First-principles data

crystal & symmetry & case & theory & remark & result \\
\hline
gas-phase dissociative ionization e⁻ + Ga(CH2tBu)Cl2 → GaCl2⁺ + CH2tBu + 2 e⁻ & - & - & r²SCAN-D4//ωB97X-D3(BJ) & not checked against measurements & thermochemical threshold energy at 0 K 11.16 eV \\
8-formula-unit SrTiO3 perovskite supercell with 3 Ba substituted for Sr & - & single quasi-random supercell, zero stress & PBEsol & not checked against measurements & energy relative to 0.625 perovskite SrTiO3 + 0.375 perovskite BaTiO3 13.7 meV per formula unit \\
diamond cubic Si & Fd-3m & interstitial Zr, net spin 2 μB at charge +2 and 3 μB at charge +1 & HISS & the spin is unsure; such values missed their lab check & relaxation energy (charge +2, from the geometry of charge +1) 0.08 eV; Huang Rhys factor (charge +2, from the geometry of charge +1) 3.0; effective phonon energy (charge +2, along the +2/+1 configuration coordinate) 28 meV; relaxation energy (charge +1, from the geometry of charge +2) 0.08 eV; Huang Rhys factor (charge +1, from the geometry of charge +2) 2.8; effective phonon energy (charge +1, along the +2/+1 configuration coordinate) 29 meV \\
isolated slab with 6 metal-atom layers built from bulk P21/c HfO2 in the (-111) orientation & - & bare slab, 2 In_Hf + 1 V_O per 44 Å² cell, In in the 2nd cation layer & LDA on r²SCAN+rVV10 geometries & the same calculation in r2SCAN+rVV10 missed its lab check & segregation energy from the film's middle (negative if favorable) -0.077 eV per In \\
initially bare diamond(100), with symmetric dimers (2×1), after adsorbing 19.8 F per nm² & - & removal of one surface atom as CF2(g), 1.01 nm² cell & RPBE//r²SCAN+rVV10 & not checked against measurements; a rebuilt layer, which a real surface needn't reach; an upper bound; r2SCAN+rVV10's magnetism here may be an artefact; this coverage is unstable against its neighbours, or a lower structure was missed & removal energy (at the easiest site found, with any ligands taken from the surface) 0.03 eV \\
ligand-transfer intermediate in the gas-phase reaction TiCl4 + AlH(CH3)2 → TiHCl3 + Al(CH3)2Cl & - & spin singlet, original and newly formed bonds coexisting & PBE0-D3(BJ)//ωB97X-D3(BJ) & not checked against measurements & enthalpy at 298 K relative to the separated reactants -88.5 kJ/mol \\
wet chemical oxidation of the Si-Si bond of SiH2(OH)-SiH3 (Si cluster model) with aqueous H2O2 & - & stepwise oxidative pathway, 1 M etchant, 3 added explicit waters & PBE0-D3(BJ)/SMD//B3LYP-D4 & this method missed its lab check & Gibbs energy of the product complex relative to the separated reactants (25 °C) -499.2 kJ/mol \\
freestanding (001)-oriented Hf0.5Zr0.5O2 thin film 6 cation layers thick, cut from the ferroelectric orthorhombic Pca2_1 phase & - & polar axis along [001], Hf and Zr ordered in alternate layers, 1×2 supercell, F⁻ adsorbates (positive face) paired with substitutional F_O (negative face), 1 of each per 53 Å² & LDA on r²SCAN+rVV10 geometries & not checked against measurements; includes the effect of the field from its faces' net charge; rough, as the bare film leaves this phase & energy change from the bare film (per pair of charges put on the faces, taking up HF and giving off H2O, negative if favorable) -1.854 eV \\
bare Cu(100) & - & reaction BuSH → SH* + C4H9* (BuSH = butanethiol), 1.01 nm² cell, gas at 10 Pa & transition-state theory on optB88-vdW//r²SCAN+rVV10 & r2SCAN+rVV10 missed its lab check on sticking probabilities; the product can fall back, so it assumes a further step that takes 1 s; with estimated vibrations & log10 of the net rate per site in s⁻¹, ignoring competing reactions (150 °C) 0.6; log10 of the net rate per site in s⁻¹, ignoring competing reactions (250 °C) -1.9; log10 of the net rate per site in s⁻¹, ignoring competing reactions (350 °C) -3.7; log10 of the net rate per site in s⁻¹, ignoring competing reactions (450 °C) -5.0 \\
amorphous InGaZnO4 (cooled at 270 K/ps) & - & Zn atom (neighbours O at 1.87, 1.90 and 1.93 Å; nearest metal In at 2.99 Å; 1.94 Å from the defect) at an O vacancy (charge +2; the missing O was bonded to 1 In and 3 Zn; nearest metals Zn at 1.9 Å, Zn at 2.1 Å, In at 2.6 Å, Zn at 2.9 Å and Ga at 3.3 Å) & LAK ΔSCF on r²SCAN geometries & not checked against measurements; a learned potential made the glass; includes a lasting rearrangement of the glass; without the cell's charged background, about 0.2 eV higher per unit of positive charge & core-level Zn 2p binding-energy shift (relative to its element's mean in the defect-free film) 0.46 eV \\
polar dissociation of an isolated V(SiH3)Cl3 molecule by electron impact to isomerized V(SiH3)Cl2⁺ and Cl⁻ & - & - & ωB97M-V//ωB97X-D3(BJ) & not checked against measurements; unsure, as CCSD(T) disagrees & thermochemical threshold energy at 0 K 6.93 eV \\
interstitial C at the coincidence interface of Al3Sc(111) with N-terminated WC-type TaN(0001) & - & 1 solute per 0.87 nm², 1:4 surface unit cell match, twist angle 0°, TaN strain -1.6% and -1.6% & r2SCAN & not checked against measurements; an idealized interface, with no sites tried inside the TaN; the conductor would break within itself first; the fracture surfaces are metastable & free-surface segregation energy from an interstitial site in bulk Al3Sc (negative if bound) (solute on the TaN fracture surface) -0.06 eV \\
protonolysis reaction SiH2Cl2(g) + HCOOH(g) → SiHCl2OCHO(g) + H2(g) & - & - & transition-state theory with Eckart tunneling on r²SCAN-D4//ωB97X-D3(BJ) & the same calculation in ωB97M-V missed its lab check on rates & log10 of the rate constant in cm³ molecule⁻¹ s⁻¹ (100 °C, high-pressure limit) -24.4; log10 of the rate constant in cm³ molecule⁻¹ s⁻¹ (200 °C, high-pressure limit) -22.4; log10 of the rate constant in cm³ molecule⁻¹ s⁻¹ (300 °C, high-pressure limit) -21.1; log10 of the rate constant in cm³ molecule⁻¹ s⁻¹ (400 °C, high-pressure limit) -20.1 \\
gaseous Ga(acac)3 & - & name: tris(acetylacetonato)gallium & ωB97M-V//ωB97X-D3(BJ) & not checked against measurements & vertical ionization energy 8.17 eV; adiabatic ionization energy 7.51 eV; adiabatic electron affinity 0.10 eV; anion vertical detachment energy 0.56 eV \\
fluorine-passivated α-Al2O3(0001) with 15.3 fluorine atoms per nm² & - & ligand transfer F* + HBr → Br* + HF, which hands Br to a top Al atom (originally bonded to 3 O and 3 F), A = 1.37 nm² per surface cell & r²SCAN+rVV10 & - & zero-point correction to the activation barrier (from the adsorbed state) 0.06 eV; zero-point correction to the transition-state energy (relative to the separated reactants) 0.08 eV; zero-point correction to the adsorption energy before reaction 0.02 eV; zero-point correction to the reaction energy (from the separated reactants to the separated products) 0.03 eV \\
the gas-phase dissociation TaF3(OH)⁺ → TaF3 + OH⁺ & - & - & ωB97M-V//ωB97X-D3(BJ) & not checked against measurements & dissociation energy at 0 K 10.63 eV \\
sigma-5 (310)[001] symmetric tilt grain boundary in fcc Ir with Cu impurity & - & 1 solute atom per 0.94 nm² & PBEsol & only its sign in r2SCAN was checked against measurements & Rice-Wang change in the work of separation per solute atom (negative if embrittling) (solute at its most stable site on either fracture surface) -1.07 eV \\
gaseous AsCl2(NEt2) & - & name: dichloro(diethylamino)arsine & ωB97M-V without VV10//ωB97X-D3(BJ) & not checked against measurements & mean static electronic polarizability 17.6 Å³ \\
reaction Al(dmap)(CH3)2* → Al(CH3)2* + dmap* on Al-terminated θ-CuAl2(001) & - & dmap: 1-dimethylamino-2-propoxide & harmonic transition-state theory on RPBE//rev-vdW-DF2 & - & log10 of the forward rate constant in s⁻¹ (200 °C) 1.2; log10 of the forward rate constant in s⁻¹ (300 °C) 3.1; log10 of the forward rate constant in s⁻¹ (400 °C) 4.5; log10 of the backward rate constant in s⁻¹ (300 °C, per site at unit coverages) 5.0; log10 of the reaction probability per collision from the gas (300 °C) -14.5 \\
single Cu adatom on the Mo(110) surface alloy with 25 at.% Zn in the outermost layer & - & - & transition-state theory on RPBE with r²SCAN+rVV10's prefactor & not checked against measurements; the added element's arrangement is assumed; the prefactor is assumed, and may be tenfold off & rate per path of exchange with a surface atom (25 °C) 0.15 s⁻¹; rate per path of exchange with a surface atom (100 °C) 63 s⁻¹; rate per path of exchange with a surface atom (250 °C) 65000 s⁻¹; rate per path of exchange with a surface atom (400 °C) 3e+06 s⁻¹ \\
Sr and Sn co-doped wurtzite AlN (4.17% and 4.17% of cation sites, respectively) & - & cell and ions relaxed to zero stress, single Al44Sr2Sn2N48 SQS cell & r2SCAN & - & static permittivity perpendicular to c (at fixed strain) 8.32; static permittivity along c (at fixed strain) 10.56 \\
isolated Li⁰–Al⁰ atom pair & - & lowest state found, repulsive part of V(R), classical collision of moving Al with stationary Li, lab-frame projectile energy & scalar-relativistic r²SCAN & not checked against measurements & nuclear stopping cross section (at 489 eV) 212 eV Å²; nuclear stopping cross section (at 1466 eV) 299 eV Å²; nuclear stopping cross section (at 4888 eV) 321 eV Å²; nuclear stopping cross section (at 14663 eV) 290 eV Å² \\
AlN(10-10) surface with each top-layer Al capped by one NH2 and each top-layer N by one H & - & band of the C-H stretch of CH3 bonded to N (the 2nd highest in wavenumber of 3 such; 2 modes per cell) at the reacting site after the step N-H* + Hf(NEtMe)4 → N-Hf(NEtMe)3* + HNEtMe, A_cell = 0.9 nm² & rev-vdW-DF2 & not checked against measurements; the product may have lower forms & infrared intensity (per cell, field normal to the surface) 47 km/mol \\
gas-phase reaction AlMe2(O2CH) → AlHMe2 + CO2 & - & - & transition-state theory on PBE0-D3(BJ) & not checked against measurements; the saddle lies below the separated products & log10 of the high-pressure rate constant in s⁻¹ (200 °C) -6.2; log10 of the high-pressure rate constant in s⁻¹ (300 °C) -2.7; log10 of the high-pressure rate constant in s⁻¹ (400 °C) -0.2 \\